Calculated properties

crystal; symmetry; case; functional; remark; result
polar orthorhombic ZrO2 (space group 29) with cation-site Al at 12.5% and compensating O vacancies on 3.12% of the O sublattice; -; (001) film with ε_xx = ε_yy = +2% in the film plane, one quasirandom Zr28Al4O62 supercell, monodomain, index 1 for the long axis, index 3 for the polarization direction relative to fluorite; PBEsol; "not checked against measurements; the polar phase is strongly distorted; a more distorted form of the stress-free polar phase is lower"; "piezoelectric constant e33 -2.57 C/m²; piezoelectric constant e31 -1.93 C/m²; piezoelectric constant e32 -1.37 C/m²; piezoelectric constant e15 0.12 C/m²; piezoelectric constant e24 0.73 C/m²"
tetragonal (P42/nmc) Hf0.5Zr0.5O2 with Tb on 6.25% of the cation sites and compensating vacancies on 1.56% of the O sites; -; stress-free, one quasi-random Hf15Zr15Tb2O63 cell; LDA; not checked against measurements; "shortest edge of the pseudocubic cell 5.034 Å; middle edge of the pseudocubic cell 5.049 Å; longest edge of the pseudocubic cell 5.090 Å"
m-zirconia; -; complex of Al on the Zr site and Ta on the Zr site (AlZr–TaZr), charge -1, spin 1/2, about C1 symmetry, nucleus: Zr with 7 O at 2.06 to 2.34 Å, 3.24 Å from the atom with the most spin; r2SCAN on HSE06 geometries; -; net spin on the atom (in its Voronoi cell) 0.084 electrons
amorphous SiO2 of ordinary density, built by bond switching; -; one HCl molecule; transition-state theory on rev-vdW-DF2 on r2SCAN+rVV10 geometries; "not checked against measurements; the glass is a bond-switching model; uncertain by an order of magnitude or more; a real film may be far more permeable; in some cells the gas only turns or shifts at the saddle, or the top is approximate, as no saddle converged"; "log10 of the permeability in mol/(m s Pa) (dilute gas, 200 °C, median over 5 cells) -27.8; log10 of the permeability in mol/(m s Pa) (dilute gas, 400 °C, median over 5 cells) -24.1; log10 of the permeability in mol/(m s Pa) (dilute gas, 900 °C, median over 5 cells) -20.3"
sapphire (alumina); -; interstitial Ag atom (Ag_i), charge +2, spin 1/2, about Ci symmetry, nucleus: Al with 6 O at 1.82 to 1.99 Å, 3.71 Å from the atom with the most spin, mean of 2 alike; HSE06; the isotropic part lacks core polarization; "isotropic ²⁷Al hyperfine coupling a 1.70 MHz; axial ²⁷Al hyperfine coupling b (A∥ = a + 2b) 0.91 MHz"
C; Fd-3m; Al on C's site next to B on C's site, charge 0, atom: C with 3 C at 1.50 to 1.52 Å and 1 Al at 1.78 Å, 1.8 Å from the defect; HSE06 ΔSCF on r2SCAN geometries; "such values missed their lab check; one k-point can split like atoms by about 0.3 eV"; core-level C 1s binding-energy shift (relative to the perfect crystal) -2.20 eV
4H-silicon carbide; -; complex of S on the C site and an interstitial O atom (S_C–O_i), 4H polytype, charge +1, spin 1/2, on the quasi-cubic site of C, about C1 symmetry, nucleus: S with 4 Si at 2.17 to 2.30 Å, part of the defect, 5.59 Å from the atom with the most spin; PBEsol on HSE06 geometries; "this charge is never the stable one; the isotropic part lacks core polarization"; "isotropic ³³S hyperfine coupling a 0.65 MHz; axial ³³S hyperfine coupling b (A∥ = a + 2b) 0.18 MHz"
beta-silicon nitride; -; complex of B on the Si site and C on the Si site (BSi–CSi), total magnetic moment 0 μB for q = -1 and 1 μB for q = -2; HISS + one-dimensional multiphonon theory with HSE06 coupling; "the pair isn't bound at some charges; such values missed their lab check badly, and real capture can be far faster"; direct multiphonon capture cross-section at 300 K (electron capture at charge -1) 4.5e-20 cm²
reaction Si3H8* → SiH3SiH2* + SiH3* on Si-terminated CoSi2(111) precovered with 3.4 acac per nm²; -; 1.49 nm² cell, acac: acetylacetonate; RPBE//rev-vdW-DF2; "the layer has a lower arrangement that the search missed; the barrier may be too low, as DFT didn't follow the whole path; the reactant is unbound in this method, so this means little"; activation barrier from the adsorbed reactant 2.18 eV
clean Al(110) + 4.4 Cl/nm²; -; recoil ejection of Al from the surface, Al launched straight out along the surface normal, E_recoil = 10.26 eV, 7×Al-Al + 2×Al-Cl bonds, 2.12 Å under the highest atom, A = 0.90 nm², T = 0 K, one run; r2SCAN molecular dynamics; -; "kinetic energy of the Al along the normal (at 86.51 fs) 1.08 eV; kinetic energy of the Al along the normal (at 106.32 fs) 0.97 eV; kinetic energy of the Al along the normal (at 123.97 fs) 0.82 eV; kinetic energy of the Al along the normal (at 147.08 fs) 0.61 eV"
reconstructed bare m-HfO2 (001), with O swapped for 2 F at 2.8 nm⁻²; -; recoil ejection of HfF2 from the surface, kick along the outward normal to the entire HfF2 group with the ligands it shares with neighbours, 4 Hf–O and 2 F–Hf surface bonds, Hf 1.21 Å beneath the top atom, cell area 1.06 nm², 0 K; RPBE on r2SCAN geometries; "not checked against measurements; may be of another electronic state than r2SCAN's"; frozen-atom removal energy (to take neutral HfF2 far away with every atom frozen) 14.90 eV
orthorhombic antimony selenide; -; interstitial Pt atom (Pt_i); HSE06; this charge state isn't settled; "distance from the Pt atom to its nearest neighbour, Se (charge +4) 2.54 Å; distance from the Pt atom to its nearest neighbour, Se (charge 0) 2.40 Å; distance from the Pt atom to its nearest neighbour, Se (charge -2) 2.53 Å; distance from the Pt atom to its nearest neighbour, Se (charge -4) 2.53 Å"
a-In-Zn-O (cation ratio In:Zn = 2:1); -; "In atom (neighbours O at 2.11, 2.16, 2.17, 2.19, 2.22 and 2.25 Å; nearest metal In at 3.17 Å), no defects, quench #7"; HSE06 ΔSCF on r2SCAN geometries; "not checked against measurements; a learned potential made the glass"; core-level In 3d binding-energy shift (relative to its element's mean in the defect-free film) -0.32 eV
rutile SnO2(110) fluorinated to a coverage of 9.3 F atoms/nm²; -; reaction Sn(OCH3)4* → Sn vacancy + Sn(OCH3)4(g) at a top Sn atom (originally bonded to 5 O and 1 F), A = 1.29 nm² per surface cell; rev-vdW-DF2//r2SCAN+rVV10; "not checked against measurements; a state may be metastable; sensitive to the slab's thickness"; desorption energy of the etch product 3.11 eV
(111) surface of germanium with every outermost atom terminated by a single hydrogen atom; -; "etch step (*Ge)2GeH2 → the surface without it + GeH2(g) (GeH2 leaving; once the site has reacted with 1 H2), 1.25 nm² slab model"; r2SCAN+rVV10; includes the relief of any strain from the step before; zero-point correction to the reaction energy (to the separated products) -0.17 eV
the aqueous oxidation of the Si-Si bond of SiH3-SiH3 (a cluster model of silicon) by HO2⁻; -; no further explicit waters, etchant at 1 mol/L, multistep oxidation; ωB97M-V/SMD//B3LYP-D4; "this method missed its lab check; with so few waters the separated reactants lie too high, so the etchant seems too reactive"; electronic energy of the product complex relative to the separated reactants -563.8 kJ/mol
a-In-Ga-O (cation ratio In:Ga = 3:1); -; "O atom (bonded to 1 In and 2 Ga; 3.63 Å from the defect) at interstitial H (charge -1; as a hydroxyl; nearest metals Ga at 2.3 Å, Ga at 2.4 Å, In at 2.8 Å, In at 3.0 Å and In at 3.1 Å)"; LAK on r2SCAN geometries; "such values missed their lab check; a learned potential made the glass; it may ionize in a larger cell; metals trap two of the electrons, and in HSE06 such forms are almost never as stable as charge +1"; quadrupole coupling C_Q of ¹⁷O 4.87 MHz
HfZrO4; Pc; C on O's site, on the O site with 2 Hf + 2 Zr neighbours at a mean 2.19 Å, net spin 0 μB at charge +4 and 1 μB at charge +3, in a metastable form at charge +4; r2SCAN; it has rearranged away from the named sites; "mass-weighted displacement ΔQ between the charge states (+4/+3) 2.91 amu^½ Å; largest displacement of an atom between the charge states (+4/+3) 0.19 Å"
TiN (titanium nitride); Fm-3m, no. 225; brittle cleavage parallel to the (111) crystallographic plane; r2SCAN; "this method missed its lab check; r2SCAN probably overstates the clean faces' magnetism; leaves out plastic flow and lattice trapping"; "Griffith mode-I fracture toughness (lowest over the crack front's directions) 1.70 MPa m^0.5; Griffith mode-I fracture toughness (highest over the crack front's directions) 1.71 MPa m^0.5"
clean C54-TiSi2(001) slab; -; "C atom (bonded to 3 H and C, and to Ti of the surface; one of 2 alike) of intact adsorbed Ti(OiPr)4, at a coverage of 0.64/nm²"; r2SCAN ΔSCF on r2SCAN+rVV10 geometries; "not checked against measurements; the thin slab distorts; the surface is metastable, as it has a lower form"; "core-level C 1s binding-energy shift (relative to C bonded to 3 H and C in gaseous Ti(OiPr)4, after adding the adsorbate-free surface's work function) -1.32 eV; initial-state part of the C 1s shift (relative to C bonded to 3 H and C in gaseous Ti(OiPr)4, after adding the adsorbate-free surface's work function) 1.00 eV; final-state (screening) part of the C 1s shift (relative to C bonded to 3 H and C in gaseous Ti(OiPr)4, after adding the adsorbate-free surface's work function) -2.32 eV"
the aqueous cleavage of the Si-C bond of Si(OH)3-CH3 (a cluster model of a low-k organosilicate) by water; -; no further explicit waters, etchant at 1 mol/L, direct path with no adduct; DLPNO-CCSD(T)/CBS//B3LYP-D4 plus ωB97M-V/SMD solvation; "this method missed its lab check; the change with temperature is unreliable"; "log10 of the Eyring rate per bond in s⁻¹ (80 °C, in pure water) -20.6; log10 of the Eyring rate per bond in s⁻¹ (160 °C, in pure water) -15.4"
H elimination from adsorbed cyclo[CH2CH2CH2CH2CH2CH] to adsorbed cyclo[CH2CH2CH2CH2CHCH] plus adsorbed H on the Si-terminated Mo5Si3(110) surface; -; -; rev-vdW-DF2; not checked against measurements; reaction energy (each species adsorbed separately) -0.43 eV
hafnon (hafnium silicate); -; Al on the Si site (AlSi), μ_i = μ_i(pure element) for every species; HSE06; not checked against measurements; formation energy with Fermi level at valence band top (charge +1) 3.15 eV
wurtzite GaN (0001) slab model (space group P63mc, 6 cation layers, no substrate); -; 2×2 supercell, 2 NH2⁻ adsorbed on the positive surface and as many H⁺ on the negative surface per 35 Å² cell; r2SCAN on r2SCAN+rVV10 geometries; "not checked against measurements; unsure, as the film's gap is nearly or fully closed in r2SCAN+rVV10; includes the effect of the field from its faces' net charge"; "excess energy per surface area (mean of both faces, relative to the crystal and free NH3 at 0 K) 1.233 J/m²; energy relative to the bulk wurtzite (P63mc) phase and free NH3 at 0 K 225.4 meV per cation; energy change from the bare film (per pair of charges put on the faces, taking up NH3, negative if favorable) -4.524 eV"
amorphous oxide with a metal composition of In:Ga:Zn = 1:2:1; -; "O atom (bonded to 1 In and 2 Ga; 3.58 Å from the defect) at an O vacancy holding one H (charge +1; as H on metal; the missing O was bonded to 1 In, 1 Ga and 1 Zn; nearest metals Zn at 2.0 Å, Ga at 2.0 Å, In at 2.9 Å, Ga at 3.1 Å and Ga at 3.2 Å)"; LAK on r2SCAN geometries; "such values missed their lab check; a learned potential made the glass; the sign means little, as η is near 1"; quadrupole coupling C_Q of ¹⁷O -3.49 MHz
diamond cubic silicon; Fd-3m, no. 227; complex of an Au substitutional and an interstitial vanadium atom, total magnetic moment 2 μB for q = 0 and 3 μB for q = -1; HISS; such barriers missed their lab check, and real ones can be far lower; "classical capture barrier from the configuration-coordinate curves (electron capture at charge 0) 0.35 eV; Marcus capture barrier (electron capture at charge 0) 0.27 eV; Marcus capture barrier (hole capture at charge -1) 0.97 eV"
Ni3Si (trinickel silicide); Pm-3m, no. 221; Ca on the Si site (CaSi); PBEsol on r2SCAN geometries; not checked against measurements; solution energy (against bulk Ca and bulk Si) 3.45 eV
NH3-promoted Si–N hydrolysis of the silicon nitride model cluster Si(NHSiH3)F2-NHSiH3 in water; -; associative attack at 1 molar etchant, with 3 more water molecules included explicitly; ωB97M-V/SMD//B3LYP-D4; this method missed its lab check; Gibbs energy of the product complex relative to the separated reactants (25 °C) -42.6 kJ/mol
zincblende indium phosphide; -; Ni on the In site (NiIn), -1 charge state with 2 unpaired e⁻; PBEsol; "its small supercell probably lowers the symmetry; from a small supercell, whose images affect the defect strongly; sensitive to a small gap between the defect's levels"; stretching force constant between Ni and P (the 4 nearest P) 4.6 eV/Å²
hexagonal lanthanum oxide; P-3m1, no. 164; vanadium on the La site, total magnetic moment 2 μB for q = 0 and 3 μB for q = -1; HISS; "from an extrapolated curve; such values missed their lab check"; relaxation energy (charge -1, from the geometry of charge 0) 1.78 eV
rhombohedral BaTiO3; R3m; Zr on Ba's site; r2SCAN; -; Bader charge of the Zr atom (defect charge +2) 2.60 e
elementary step Rh(acac)3* → Rh(acac)2* + acac* on Rh(111) with 0.6 acac nm⁻² preadsorbed; -; 1.57 nm² cell, acac: acetylacetonate; harmonic transition-state theory on RPBE//rev-vdW-DF2; "an earlier saddle may be higher; may be too fast, as any rise to the separated fragments isn't counted; the reactant is unbound in this method, so this means little"; "log10 of the forward rate constant in s⁻¹ (200 °C) -2.4; log10 of the forward rate constant in s⁻¹ (300 °C) 0.4; log10 of the forward rate constant in s⁻¹ (400 °C) 2.4"